Simulation summary

When the reaction CH3OH(a) → CH3O(a) + H(a) on δ-Ni2Si(100), Ni termination, b < a < c axis convention is calculated with rev-vdW-DF2 (remark: not checked against measurements), the reaction energy at infinite separation of the adsorbed species is -0.28 eV.
When D024 Pd3Hf [P6_3/mmc, #194] (r2SCAN-relaxed structure) is calculated with HSE06 + Boltzmann transport with a constant relaxation time (remark: the same calculation in r2SCAN missed its lab check on Hall coefficients for a constant mean free path; a component's sign depends on the scattering that is assumed), the normal Hall coefficient at 295 K (low field along a, negative for n-type conduction) is 5.86 ×10⁻¹⁰ m³/C, the weak-field ordinary Hall constant at 295 K for a c-axis field (positive if hole-like) is 26.6 ×10⁻¹⁰ m³/C and the direction-averaged initial slope dρ_H/dB of the ordinary Hall resistivity at 295 K (negative if electron-like) is 12.8 ×10⁻¹⁰ m³/C.
We ran DFT-r2SCAN on interstitial C at the Al3Sc(111)/N-terminated WC-type TaN(0001) interface (interfacial solute density of one atom per 0.87 nm², 1:4 surface cells in coincidence at 0°, TaN side strained by -1.6% and -1.6%) (remark: this method missed its lab check; an idealized interface, with no sites tried inside the TaN; the conductor would break within itself first; the fracture surfaces are metastable) and found that its ΔW_sep per solute atom (Rice-Wang), solute on the Al3Sc fracture surface, negative for embrittlement is -0.92 eV and its W_sep(segregated) − W_sep(clean) per unit area, solute on the Al3Sc fracture surface is -0.17 J/m^2.
We ran r²SCAN with HSE06 band edges on a Ca substitutional on C (CaC) in 4H-silicon carbide (at the 2b Wyckoff position with 4 Si nearest neighbours, average distance 1.88 Å) (remark: a further charge may be stable; a charge may not be stable) and found that its lowest charge state that is stable is -2 e.
We ran scalar-relativistic CCSD(T) on an isolated neutral Ne–Ba atom pair (lowest electronic state found, head-on collision, vs. center-of-mass energy) (remark: not checked against measurements; the basis may hold a barely bound electron too tightly) and found that its r_min at 3000 eV is 0.3402 Å.
We ran DFT-r2SCAN on SnS-structured monolayer SnTe (at +4% strain along the zigzag axis with the other axis held, in a form with no polar shift, on the polar form's lattice) (remark: not checked against measurements) and found that its relative energy E_rel with the polar configuration as reference is 56.58 meV per 4-atom cell.
When the elementary step CH3CH* + * → CH3* + CH* on Ru(10-11) is calculated with harmonic transition-state theory on RPBE//rev-vdW-DF2, the log10 of the forward rate constant in s⁻¹ at 200 °C is 2.4, the log10 of the forward rate constant in s⁻¹ at 300 °C is 4.3, the log10 of the forward rate constant in s⁻¹ at 400 °C is 5.6 and the lg(k_rev/s⁻¹) at 300 °C, site-normalised, unit coverages is -1.9.
When the aqueous equilibrium [CeCl(H2O)7]²⁺ + Cl⁻ ⇌ [CeCl2(H2O)7]⁺ is calculated with ωB97M-V/C-PCM//B3LYP-D4 with no outer waters (remark: the same calculation in ωB97M-V/SMD missed its lab check), the log10 of the stability constant at 25 °C is 6.6.